Be1 H5 K3 (I4/mcm, #140) by DD-RSH-CAM -> theoretical DD-RSH-CAM direct–fundamental gap difference Eg,dir − Eg 0.02 eV
rock-salt MgS by DD-RSH-CAM -> theoretical DD-RSH-CAM direct–fundamental gap difference Eg,dir − Eg 1.02 eV